Calculated properties

Mg3Be4Te7 in P21 (anion: Te) was studied in r2SCAN meta-GGA, where its hydrolysis energy (forming H2Te) equals -1.84 eV per H₂O. Within r2SCAN+D4, 1T-TiTe2 in P-3m1 (anion: Te) is found to have a hydrolysis energy (forming H2Te) of -0.48 eV per H₂O.